Computed values

Task: estimate the r2SCAN with spin-orbit coupling, by independent particles and with the shift to HSE06's gap, where absorption reaches 1 per μm result for K3NaCu4Se4 (P-3m1) (gap: HSE06, wavelength: 589, thickness: 500).
Answer: absorption onset (α = 1 μm⁻¹) with SOC 1.33 eV